- monoclinic InVO4 (C2/m), Ti substituting for In (site 2 of 2), 1 in 4: DFT (PBEsol) net spin magnetic moment per cell 1 Bohr magnetons, maximum local spin moment 0.277 Bohr magnetons
- Ga7Te10 (R32, #155), point defect C_{Ga} (site 1 of 3), 1-in-14 replacement: DFT (r2SCAN) (remark: doubtful) net spin magnetic moment per cell 0.500 Bohr magnetons, maximum local spin moment 0.077 Bohr magnetons
- ordered Zr0.5Ti0.5I2, point defect Nb_{Zr} in a sheet, 1-in-6 replacement: DFT (PBEsol) net spin magnetic moment per cell 1 Bohr magnetons, maximum local spin moment 0.280 Bohr magnetons
- χ-Co3W, point defect Hf_{W}, 1-in-6 replacement: hybrid DFT (HSE06) (remark: doubtful) net spin magnetic moment per cell 15.05 Bohr magnetons, maximum local spin moment 1.313 Bohr magnetons